{"formula": "RuZrTe", "sg": "F-43m", "case": "uniaxial strain ∥ [111]: +2.4%", "xc": "WC", "cell volume per atom [Å³ per atom]": 20.9}
{"formula": "Ta4ON", "sg": "I-4m2", "xc": "MS0", "cell volume per atom [Å³ per atom]": 13.0}
{"formula": "Cd4KSb3", "sg": "P4/mmm", "xc": "r²SCAN+SOC", "cell volume per atom [Å³ per atom]": 31.2}
{"formula": "PbCdSe2", "sg": "P4/mmm", "xc": "DFT-PBEsol", "cell volume per atom [Å³ per atom]": 25.4}
{"formula": "AlCu2Ni", "sg": "P4/mmm", "xc": "LAK", "cell volume per atom [Å³ per atom]": 12.2}
{"formula": "stannite CdCu2SiTe4", "xc": "PET-MAD-S 1.6 (machine-learned potential)", "cell volume per atom [Å³ per atom]": 28.0}
{"formula": "Al2S2Te", "sg": "I41md", "xc": "WC", "cell volume per atom [Å³ per atom]": 24.9}
{"formula": "InAgAuCu", "sg": "P42/mmc", "xc": "DFT-HSE06", "cell volume per atom [Å³ per atom]": 17.2}
{"formula": "Ti3InN", "sg": "Pm-3m", "case": "+2% biaxial strain in the (001) plane", "xc": "rVV10", "cell volume per atom [Å³ per atom]": 15.1}
{"formula": "InRu3Ta2", "sg": "P4/mmm", "xc": "DFT-HSE06", "cell volume per atom [Å³ per atom]": 15.8}
{"formula": "La3ScS4", "sg": "Cmmm", "xc": "DFT-PBEsol", "cell volume per atom [Å³ per atom]": 22.6}
{"formula": "Ga2SbTeSe3", "sg": "Cm", "xc": "DFT-r2SCAN", "cell volume per atom [Å³ per atom]": 28.1}